Calculations on ordered CuHgInTe<sub>0.5</sub>S<sub>2.5</sub> (space group P1) with PBEsol yield a lowest optical-branch frequency at the BZ center (negative for an imaginary mode) of 32.17 cm^-1.